crystal  symmetry  case  theory  remark  result  measured
InTe  R3m  sheet, 2 layers  HSE06@PBE  -  ionization potential (IP) 5.2 eV  -
silicon carbide  Ama2  (100) slab, film thickness 5.7 Å  DFT (r2SCAN)  -  workfunction 4.7 eV  SiC (phase not stated): work function = 4.4 eV
BaPbRuSnO6  I-4  -  r²SCAN+rVV10  doubtful: it includes the strain energy of another functional's geometry  formation energy referenced to the I4/m phases of Pb2RuSnO6 and Ba2RuSnO6 2.948 meV atom⁻¹  -
HfSn2S2Se4  Cm  -  PBE+D3(BJ)  -  E_f -0.7 eV/atom  -